crystal; symmetry; system; theory; remark; result; lab value
intermetallic Ta6Cr5Ru; Immm, no. 71; -; r²SCAN + spin-orbit coupling; -; "μ_orb of Ru (spins ∥ b) 0.009 Bohr magnetons; m_orb(Ru) for M ∥ a 0.009 Bohr magnetons"; -
intermetallic NiPdAu2Bi6; P2_1/c, no. 14; Au-197 Mossbauer data; r²SCAN+rVV10; -; "quadrupole splitting ΔE_Q of Au 0.71 mm/s; zz component of the Au electric-field-gradient tensor in its principal axis system 6.52 ×10²¹ V/m²; (V_xx − V_yy)/V_zz at the Au site 0.43"; -
intermetallic Y2NiPt; Amm2, no. 38; -; DFT (r2SCAN); -; "zz component of the Pt electric-field-gradient tensor in its principal axis system 16.7 ×10²¹ V/m²; (V_xx − V_yy)/V_zz at the Pt site 0.68"; -
Sr4BiAsO; I4mm, no. 107; n-type carriers; HSE06 + spin-orbit coupling; -; "peak τ-scaled power factor σS²/τ at room temperature 3.7 ×10¹⁰ W/(m K² s); peak τ-scaled power factor σS²/τ at 600 K 12 ×10¹⁰ W/(m K² s); peak τ-scaled power factor σS²/τ at 900 K 24 ×10¹⁰ W/(m K² s)"; -
yttrium diselenide; P2_1/c, no. 14; -; r²SCAN + spin-orbit coupling; The undoped crystal's own electrons and holes change the coefficient by 10 μV/K or more up to 10¹⁹ per cm³ at 600 K and up to 10¹⁹ at 900 K, and the second set's often at heavier doping and lower temperature too. Those values hang on the gap, and on giving electrons and holes the same relaxation time. r2SCAN usually makes a gap too narrow. HSE06 gives these bands a gap of 0.54 eV; σ/τ in the direction of maximum conductivity at zero doping and T = 300 K 0.038 ×10¹⁸ per Ω m s; -
intermetallic Ni9IrGa2; P4/mmm, no. 123; Ir-193 Mossbauer data; DFT (r2SCAN); -; "quadrupole splitting ΔE_Q of Ir -0.31 mm/s; zz component of the Ir electric-field-gradient tensor in its principal axis system -2.00 ×10²¹ V/m²; (V_xx − V_yy)/V_zz at the Ir site 0.00"; -
Cu2MgO4 (copper magnesium oxide); Cmcm, no. 63; -; DFT (r2SCAN); -; spin-wave velocity along the slowest direction 36 km s⁻¹; -
Zr4Ni2N (zirconium nickel nitride); Fd-3m, no. 227; neutral Zr vacancy, site 16c at 0 0 0, Zr-rich; DFT (r2SCAN); -; formation energy without structural relaxation 3.72 eV; -
InCr3Se3 (indium chromium selenide); P6_3/m, no. 176; -; r²SCAN + spin-orbit coupling; -; "μ_orb of Se (spins ∥ c) 0.003 Bohr magnetons; Se orbital magnetic moment (spin quantization axis along [−0.10 1 0]) -0.001 Bohr magnetons"; -
intermetallic Sc3Au; Pnma, no. 62; -; DFT (r2SCAN); -; "zz component of the Au electric-field-gradient tensor in its principal axis system 8.18 ×10²¹ V/m²; (V_xx − V_yy)/V_zz at the Au site 0.26; Au quadrupolar coupling constant C_Q (absolute value) 108 MHz; highest-frequency Au NQR line 54.7 MHz"; -
intermetallic Ni3Sn4; C2/m, no. 12; -; LAK; -; formation energy per atom 0.00 eV atom⁻¹; formation enthalpy -168 kJ/mol (298 K)
orthorhombic Si2CN4(100)/cubic Bi12SiO20(100); -; -; r²SCAN+rVV10 with HSE06 band edges; -; "valence band discontinuity ΔE_v (positive if higher in Si2CN4) 0.36 eV; conduction band discontinuity ΔE_c (positive if higher in Si2CN4) 2.93 eV"; -
Bi12GeO20; I23, no. 197; Ge on the Bi site, in the growth that favours it most; r²SCAN with HSE06 band edges; -; defect formation energy at the valence band maximum (q = +1) -0.83 eV; -
Cs2CuAuBr2Cl4; I4/mmm, no. 139; Au-197 Mossbauer data; r²SCAN+rVV10; -; "quadrupole splitting ΔE_Q of Au -0.03 mm/s; zz component of the Au electric-field-gradient tensor in its principal axis system -0.33 ×10²¹ V/m²; (V_xx − V_yy)/V_zz at the Au site 0.00"; -
tetragonal Sn(100) on orthorhombic Si2N2O(100); -; -; r²SCAN+rVV10; this method failed a lab check: work of separation; work of separation per unit area 1.49 J/m^2; -
zinc-blende boron phosphide; -; P on the B site; hybrid DFT (HSE06); further charges may be stable; "zero-phonon line energy E_ZPL for capture of a hole by the defect with charge +1 1.11 eV; relaxation energy for hole capture in charge state +1 0.17 eV; mean phonon energy E_ph for capture of a hole by the +1 charge state 58 meV; peak photon energy emitted if hole capture by the +1 charge state is radiative 0.93 eV; PL FWHM (300 K, hole capture, initial charge +1) 0.26 eV"; -